According to PBEsol, Ba₂In₆BiSb (Amm2, #38) has a mean nearest-neighbour (NN) distance of antimony for a coordination number of 5 of 3.096 Å.
At the PBEsol level, BiSb₅O₈S (P1, #1) shows a mean nearest-neighbour (NN) distance of antimony for a coordination number of 5 of 2.293 Å.